DFT results

bixbyite Sc2O3, Na on Sc's site, on the 8a site with 6 O neighbours at a mean 2.12 Å by DFT (r2SCAN) => minimum Na–O interatomic distance in charge state +2 2.13 Å, off-center displacement of Na (charge state +2) 0.66 Å, minimum Na–O interatomic distance in charge state -1 2.27 Å, off-center displacement of Na (charge state -1) 0.05 Å
tetragonal lead titanate, substitutional sodium on the lead site (NaPb) by DD-RSH-CAM => minimum Na–O interatomic distance in charge state +1 2.39 Å, off-center displacement of Na (charge state +1) 0.16 Å